Nb4N5/InGaAs2(001) interface; DFT (r2SCAN); interface energy 1.65 J m⁻²
a-Sm0.6Ta0.4O1.9 deposited on InP; DFT (r2SCAN) (remark: a learned potential made the glass; this method failed its lab check); density of the dielectric 7.444 g/cm³; high-frequency dielectric constant of the insulator 3.961
TiN(001)/N-terminated tungsten carbide-structured TaN(0001); r²SCAN+rVV10; separation work 3.64 J m⁻²; work of adhesion Wad (at most 2γ_metal) 3.56 J m⁻²; equilibrium contact angle 0 °; interfacial spacing d 1.91 Å
Co(0001)/BaWO4(101); r²SCAN+rVV10 (remark: this method failed a lab check: a work of adhesion's change between two substrates); separation work 0.55 J m⁻²; work of adhesion Wad (at most 2γ_metal) 0.55 J m⁻²; equilibrium contact angle 142 °